Relaxed structures from a DFT study of Si on La's site next to Zr on La's site in La2O3 (P-3m1)

They can include metastable forms, forms that only their symmetry keeps from distorting, and reference structures, such as a clean host or a free molecule. Many lattices were held, and may come from another functional. Learned potentials proposed many of the starting structures, and made any amorphous part.

A supercell with the defect (46 La, 72 O, 1 Si and 1 Zr atoms, charge +2), relaxed in r2SCAN:
120
Lattice="0 13.6321 0 11.8057 -6.816 0 0 -6.816 -12.254" pbc="T T T"
O 6.01 -10.215 -12.242
O 4.395 -6.943 -12.169
O 9.732 -3.398 -12.242
O 1.968 -3.056 -12.226
O 11.346 -0.126 -12.169
La 9.877 -7.893 -10.763
La 0.008 -4.59 -10.807
La 3.927 -4.588 -10.806
La 11.741 -4.522 -10.774
La 1.968 -1.104 -10.836
La 5.864 -1.078 -10.763
La 4.002 2.293 -10.775
La 1.969 5.657 -10.807
La 5.964 -7.949 -10.714
La 7.81 -4.523 -10.737
La 9.774 -1.134 -10.714
La 7.931 2.293 -10.738
O 11.752 -9.124 -10.152
O 1.969 -5.737 -10.156
O 3.987 -2.307 -10.152
O 1.968 1.259 -10.22
O 7.996 -9.094 -10.059
O 9.761 -5.637 -10.077
O 7.743 -2.279 -10.059
O 11.797 -2.281 -10.09
O 5.979 1.179 -10.077
O 3.943 4.535 -10.089
O 5.89 -5.645 -9.978
O 9.85 1.171 -9.978
O 1.969 -1.122 -8.489
O 9.892 -7.878 -8.28
O 0.075 -4.576 -8.257
O 3.862 -4.574 -8.256
O 11.774 -4.587 -8.308
O 5.849 -1.062 -8.281
O 3.966 2.23 -8.308
O 1.969 5.613 -8.334
O 5.952 -7.961 -8.208
O 7.811 -4.491 -8.191
O 9.789 -1.147 -8.21
O 7.931 2.323 -8.189
La 1.968 1.103 -7.758
La 9.762 -5.617 -7.657
La 0.037 -2.264 -7.732
La 3.901 -2.263 -7.732
La 11.782 -2.299 -7.663
La 5.978 1.199 -7.657
La 3.958 4.517 -7.663
La 1.969 7.818 -7.672
La 5.842 -5.677 -7.6
La 7.789 -2.207 -7.614
La 9.901 1.139 -7.6
La 7.954 4.607 -7.614
O 7.99 -6.803 -6.081
O 9.966 -3.48 -6.069
O 1.968 -2.959 -6.055
O 0.384 -0.185 -6.08
O 3.552 -0.183 -6.078
O 7.751 0.013 -6.083
O 1.969 3.249 -6.069
O 5.776 3.335 -6.071
O 0.069 6.697 -6.122
O 3.867 6.701 -6.121
O 5.714 -3.287 -6.045
O 10.027 3.527 -6.045
Zr 1.968 -1.186 -4.932
La 0.061 2.238 -4.711
La 3.872 2.238 -4.711
La 9.887 -7.973 -4.628
La 7.926 -4.594 -4.611
La 3.937 -4.4 -4.559
La 5.854 -1.157 -4.628
La 9.891 -1.177 -4.594
La 7.813 2.222 -4.611
La 11.802 2.417 -4.557
La 5.853 5.639 -4.594
La 1.968 5.724 -4.598
O 9.967 -5.677 -3.955
O 7.88 -2.292 -4.03
O 5.773 1.139 -3.955
O 9.879 1.145 -4.019
O 7.861 4.524 -4.029
O 5.86 7.962 -4.018
O 1.967 8.063 -4.009
O 0.361 -2.036 -3.858
O 3.573 -2.036 -3.859
O 1.967 0.768 -3.914
O 0.044 4.416 -3.885
O 3.892 4.418 -3.887
O 5.912 -1.213 -2.282
Si 1.968 1.071 -2.263
O 9.83 5.604 -2.281
O 7.901 -4.586 -2.233
O 9.876 -1.161 -2.177
O 7.84 2.231 -2.231
O 11.781 2.396 -2.173
O 5.866 5.655 -2.177
O 1.969 5.793 -2.193
O 3.96 9.214 -2.174
O 0.574 1.959 -2.104
O 3.361 1.96 -2.105
La 7.877 -2.308 -1.56
La 7.865 4.509 -1.559
La 9.89 -5.748 -1.493
La 3.889 -2.089 -1.463
O 1.969 -0.395 -1.545
La 5.851 1.068 -1.493
La 9.832 1.14 -1.542
La 0.087 4.483 -1.49
La 3.849 4.482 -1.491
La 5.908 7.957 -1.542
La 1.968 8.064 -1.531
La 0.047 11.543 -1.46
O 9.985 -3.575 -0.152
O 5.754 3.243 -0.15
O 1.968 10.423 -0.142
O 7.821 0.014 -0.049
O 11.748 0.055 -0.014
O 7.919 6.829 -0.045
O 3.992 6.873 -0.014
